Mn substituting for In in bixbyite In2O3 (q = +1, S = 3/2, 6-fold coordinated In site with a mean O–In distance of 2.18 Å, approximate S6 symmetry) was studied in HSE06, where its total spin population on the In atoms equals 0.04 electrons, its total spin population on the Mn atoms equals 3.14 electrons and its total spin population on the O atoms equals -0.18 electrons.